Computed values

- Pb2NbZrO6 [P4/mmm]: GGA-PBE (remark: doubtful: it includes the strain energy of another functional's geometry) E$_f$ -2.19 eV atom⁻¹
- Ga$_8$S$_3$Se$_3$Te$_2$ [P3m1]: PBE+D4 (remark: doubtful: it includes the strain energy of another functional's geometry) E$_f$ -0.50 eV atom⁻¹